At the PBEsol on HSE06 geometries level, the lanthanum-tungsten pair (LaHf–WHf) in monoclinic HfO2 (spin-1/2 center with charge +2 and roughly C1 symmetry) shows a total spin population on the Hf atoms of -0.02 electrons, a total spin population on the La atoms of 0.03 electrons, a total spin population on the O atoms of 0.99 electrons and a total spin population on the W atoms of 0.00 electrons.